Computed values

With MACE-MPA-0 (machine-learned potential), we obtain for the (100) facet of K2CdCl4 (space group C2/m) (11.5 Å thick film) a surface energy γ of 0.2 J m⁻².
Calculations on the (110) facet of AgSnBi (space group I4mm) (11.9 Å thick film) with PBEsol yield a surface energy γ of 0.4 J m⁻².